Within RPBE, MeSH adsorbed on bare Mo(110) (molecularly adsorbed at 0.89 per nm²) (remark: at best metastable, as a reacted form is lower in r2SCAN+rVV10) is found to have a shortest adsorbate–surface S–Mo distance of 2.47 angstrom.